First-principles data

formula, symmetry, case, functional, remark, result, experimental value
HfO2, Pca2_1, "(100) face, 10.4 Å thick film", DFT-PBE, -, calculated band gap 4.28 eV, bulk HfO2 (phase not stated): band gap 5.8 eV (approximate)
BaCdSbF, P4/nmm, "(100) face, 7.0 Å thick film", HSE06@PBE, -, ionization energy 3.52 eV, -
monoclinic ZrO2, -, "(010) face, 10.4 Å thick film", HSE06@PBE, -, ionization energy 4.69 eV, -
CuAl2-type FeGe2, -, "(101) face, 7.5 Å thick film", DFT-PBE, not the ground state, density of states within about 0.2 eV of the Fermi level 0.577 states/eV per atom; spin polarisation near the Fermi level -31.64 %; largest spin moment on one atom 1.685 μB, -